Simulation summary

pair of bare Cu(111) and, as its reference, amorphous HfO$_{2}$ with 6.7 OH/nm², initial uptake of HfCl4 with no inhibitor, 10 Pa precursor partial pressure / transition-state theory on r²SCAN+rVV10 (no better than guessing on published processes) (remark: this method missed its lab check on sticking probabilities; first steps on ideal surfaces, not a film's selectivity; one patch of a glass that a learned potential made; the limits are for a further step that takes 1 s or no time; this approach missed its lab check on selectivity; uptake on HfO2 may be too high) / lower bound on the base-10 logarithm of the uptake rate on Cu(111) relative to HfO$_{2}$ at 150 °C -3.0 / lower bound on the base-10 logarithm of the uptake rate on Cu(111) relative to HfO$_{2}$ at 250 °C -5.5 / lower bound on the base-10 logarithm of the uptake rate on Cu(111) relative to HfO$_{2}$ at 350 °C -7.2 / upper end of the range of log10(rate on Cu(111) / rate on HfO$_{2}$) for uptake at 150 °C 0.0 / upper end of the range of log10(rate on Cu(111) / rate on HfO$_{2}$) for uptake at 250 °C 0.0 / upper end of the range of log10(rate on Cu(111) / rate on HfO$_{2}$) for uptake at 350 °C 0.0